- SnNi2O4 (No. 227): r2SCAN+U gain of a spin spiral over the lowest collinear order 0.4 meV per magnetic atom
- IrTi3Sc2O12 (No. 149): r2SCAN+U gain of a spin spiral over the lowest collinear order 5.0 meV per magnetic atom, twist of the spin spiral 508 ° per nm, period of the spin spiral 7 Å, angle from collinear of the spiral's nearest spins that turn 60 °
- MnCrK2H7 (No. 29): DFT (r2SCAN) gain of a spin spiral over the lowest collinear order 0.0 meV per magnetic atom, twist of the spin spiral 0 ° per nm, angle from collinear of the spiral's nearest spins that turn 0.00 °
- MnBi2O6 (No. 149): DFT (r2SCAN) gain of a spin spiral over the lowest collinear order 1.8 meV per magnetic atom, twist of the spin spiral 562 ° per nm, period of the spin spiral 6 Å, angle from collinear of the spiral's nearest spins that turn 17 °
- monoclinic wolframite-type CuWO4 (P2/c): r2SCAN+U gain of a spin spiral over the lowest collinear order 0.0 meV per magnetic atom, share of a twist's cost that competing couplings take away 5 %, angle from collinear of the spiral's nearest spins that turn 0.00 °, twist of the spin spiral 0 ° per nm
- Mn3SiO8 (No. 71): r2SCAN+U gain of a spin spiral over the lowest collinear order 0.0 meV per magnetic atom, twist of the spin spiral 0 ° per nm, angle from collinear of the spiral's nearest spins that turn 0.00 °, share of a twist's cost that competing couplings take away 5 %
- FeWB (No. 62): DFT (r2SCAN) gain of a spin spiral over the lowest collinear order 0.0 meV per magnetic atom, twist of the spin spiral 0 ° per nm, angle from collinear of the spiral's nearest spins that turn 0.00 °
- hexagonal NiMnGe (No. 194): DFT (r2SCAN) gain of a spin spiral over the lowest collinear order 0.0 meV per magnetic atom, twist of the spin spiral 0 ° per nm, angle from collinear of the spiral's nearest spins that turn 0.00 °, share of a twist's cost that competing couplings take away 35 %
- ReSnCl6 (No. 163): r2SCAN+rVV10 gain of a spin spiral over the lowest collinear order 3.1 meV per magnetic atom, twist of the spin spiral 358 ° per nm, period of the spin spiral 10 Å, angle from collinear of the spiral's nearest spins that turn 7 °
- Pd9Cu3Rb8S16 (No. 10): r2SCAN+rVV10 gain of a spin spiral over the lowest collinear order 2.0 meV per magnetic atom, twist of the spin spiral 203 ° per nm, period of the spin spiral 18 Å, angle from collinear of the spiral's nearest spins that turn 57 °
- V3MgO4 (No. 221): r2SCAN+U gain of a spin spiral over the lowest collinear order 0.0 meV per magnetic atom, twist of the spin spiral 0 ° per nm, angle from collinear of the spiral's nearest spins that turn 0.00 °
- Cd2NiO4H2 (No. 166): DFT (r2SCAN) gain of a spin spiral over the lowest collinear order 0.6 meV per magnetic atom, twist of the spin spiral 298 ° per nm, period of the spin spiral 12 Å, angle from collinear of the spiral's nearest spins that turn 82 °
- MgNiFeGaO5 (Cm): r2SCAN+U gain of a spin spiral over the lowest collinear order 12.0 meV per magnetic atom
- Cr3Sc2S12 (No. 12): DFT (r2SCAN) gain of a spin spiral over the lowest collinear order 0.0 meV per magnetic atom, twist of the spin spiral 0 ° per nm, angle from collinear of the spiral's nearest spins that turn 0.00 °
- MnK2Br4Cl2 (No. 12): r2SCAN+U+rVV10 gain of a spin spiral over the lowest collinear order 0.0 meV per magnetic atom, angle from collinear of the spiral's nearest spins that turn 0.00 °, twist of the spin spiral 0 ° per nm
- Cu2KO2 (No. 63): r2SCAN+U gain of a spin spiral over the lowest collinear order 1.1 meV per magnetic atom, twist of the spin spiral 213 ° per nm, period of the spin spiral 17 Å, angle from collinear of the spiral's nearest spins that turn 64 °
- Ti5MnSb2 (I4/mcm): DFT (r2SCAN) gain of a spin spiral over the lowest collinear order 0.0 meV per magnetic atom, twist of the spin spiral 0 ° per nm, angle from collinear of the spiral's nearest spins that turn 0.00 °
- NiRh2O4 (Imma): r2SCAN+U gain of a spin spiral over the lowest collinear order 0.2 meV per magnetic atom
- zircon VGdO4: DFT (r2SCAN) gain of a spin spiral over the lowest collinear order 0.0 meV per magnetic atom, angle from collinear of the spiral's nearest spins that turn 0.00 °, twist of the spin spiral 0 ° per nm
- HfFe2Si2 (Pbcm): DFT (r2SCAN) gain of a spin spiral over the lowest collinear order 0.0 meV per magnetic atom, twist of the spin spiral 0 ° per nm, angle from collinear of the spiral's nearest spins that turn 0.00 °, share of a twist's cost that competing couplings take away 15 %
- Ru2Sr4TeO12 (No. 12): DFT (r2SCAN) gain of a spin spiral over the lowest collinear order 0.4 meV per magnetic atom
- Mn2Ba2KAs3 (No. 63): DFT (r2SCAN) gain of a spin spiral over the lowest collinear order 0.0 meV per magnetic atom, twist of the spin spiral 0 ° per nm, angle from collinear of the spiral's nearest spins that turn 0.00 °
- AlGaMnS4 (No. 156): r2SCAN+rVV10 gain of a spin spiral over the lowest collinear order 0.2 meV per magnetic atom
- CuAl2O4 (I41/amd): r2SCAN+U gain of a spin spiral over the lowest collinear order 0.0 meV per magnetic atom, twist of the spin spiral 0 ° per nm, angle from collinear of the spiral's nearest spins that turn 0.00 °, share of a twist's cost that competing couplings take away 100 %